Computed values

crystal  symmetry  case  functional  result
Hf4ZnGa  P4/mcc  -  HSE  near-Fermi-level density of states (DOS, window half-width ≈ 0.4 eV) 0.845 states/eV per atom
Ca1 Ga2 Pt2(100)  I4/mmm  8.2 Å thick layer  r²SCAN  surface energy 1.1 J/m²
Mg8LaAg4  I4/mmm  -  r²SCAN  E_form -0.2 eV/atom
Ba2 O4 V1(001)  I4/mmm  13.3 Å thick layer  vdW-DF-cx  near-Fermi-level density of states (DOS, window half-width ≈ 0.2 eV) 0.619 states/eV per atom; spin polarisation of the electronic states near the Fermi level 78.52 %; largest atomic spin magnetic moment 0.640 μB